trigonal CdTiTeO6 (space group P-31c) by DFT (r2SCAN) → basal-plane hole effective mass 2.2 m_0, c-axis hole mass mh,c 1.9 m_0
tetragonal Tl3Zn2Cl2F5 (space group I4/mmm) by r2SCAN+rVV10 → basal-plane hole effective mass 0.42 m_0
K3Cu3P2 (space group R-3m) by DFT (r2SCAN) → basal-plane hole effective mass 1.0 m_0, c-axis hole mass mh,c 3.9 m_0
triclinic CuC3N2H4Cl3 (space group P-1) by r2SCAN+rVV10 → hole band mass in a direction inclined at 14° to [100] 5.9 m_0, mh* (16° from c*) 11 m_0, hole effective mass at 16° from [110] 23 m_0
C16H16N2S2 (space group P-1) by r2SCAN+rVV10 → effective hole mass along a direction tilted 16° from the c axis 7.7 m_0, hole mass 21° off the bc-plane normal 11 m_0, hole mass 4° off the (010) normal 34 m_0
orthorhombic BaCrO4 (space group Cmcm) by DFT (r2SCAN) → mh* along a 4.2 m_0, b-axis hole effective mass 5.5 m_0, c-axis hole mass mh,c 7.6 m_0
monoclinic KSrPuO4 (space group Cm) by DFT (r2SCAN) → b-axis hole effective mass 1.8 m_0, hole effective mass at 5° from [10−1] 39 m_0
triclinic C14H14ClNO4 (space group P-1) by r2SCAN+rVV10 → hole band mass in a direction inclined at 5° to [100] 6.1 m_0
Rb2VSeS2 (space group C2/m) by r2SCAN+rVV10 → b-axis hole effective mass 1.5 m_0, c-axis hole mass mh,c 22 m_0
triclinic BaIn2CrF8 (space group P-1) by r2SCAN+U → hole effective mass at 12° from [110] 8.3 m_0, hole effective mass at 11° from [1−10] 16 m_0
tetragonal ScTaSi2O8 (space group I-4m2) by DFT (r2SCAN) → basal-plane hole effective mass 1.9 m_0, c-axis hole mass mh,c 6.3 m_0
CsLiFe2Cl6 (space group P1) by r2SCAN+U+rVV10 → hole band mass in a direction inclined at 9° to [100] 5.9 m_0, hole effective mass at 18° from [01−1] 18 m_0
hexagonal Sr3C3Te (space group P-6m2) by DFT (r2SCAN) → basal-plane hole effective mass 0.74 m_0, c-axis hole mass mh,c 0.68 m_0
hexagonal BaSb (space group P-6m2) by r2SCAN+rVV10 → basal-plane hole effective mass 1.2 m_0, c-axis hole mass mh,c 0.44 m_0
Pb3As2Te6 (space group R-3m) by r2SCAN+rVV10 → basal-plane hole effective mass 0.17 m_0, c-axis hole mass mh,c 0.43 m_0
tetragonal TlNiTeO6 (space group P42nm) by r2SCAN+U → basal-plane hole effective mass 3.3 m_0, c-axis hole mass mh,c 4.3 m_0
triclinic C2H7O2N3 (space group P-1) by r2SCAN+rVV10 → hole mass 13° off the bc-plane normal 2.4 m_0, hole effective mass at 14° from [1−1−1] 4.6 m_0, hole effective mass at 10° from [01−1] 14 m_0
Ba2SI2 (space group R-3m) by r2SCAN+rVV10 → basal-plane hole effective mass 1.7 m_0, c-axis hole mass mh,c 0.71 m_0
rhombohedral LiNi2AtO6 (space group R3) by r2SCAN+U → basal-plane hole effective mass 8.8 m_0, c-axis hole mass mh,c 14 m_0
monoclinic Ca2ScNbO6 (space group C2/m) by DFT (r2SCAN) → c-axis hole mass mh,c 1.5 m_0, b-axis hole effective mass 1.7 m_0, mh* normal to the bc plane 17 m_0
tetragonal Rb5CoO2Se (space group P4/mmm) by r2SCAN+rVV10 → basal-plane hole effective mass 16 m_0
triclinic CrVO3 (space group P1) by r2SCAN+U → effective hole mass along a direction tilted 20° from the c axis 7.2 m_0, hole band mass in a direction inclined at 20° to [100] 14 m_0
monoclinic Sr2OClF (space group C2/m) by DFT (r2SCAN) → b-axis hole effective mass 3.3 m_0, mh* along a 27 m_0
monoclinic CaUBr6 (space group C2/c) by r2SCAN+rVV10 → b-axis hole effective mass 15 m_0, mh* along a 15 m_0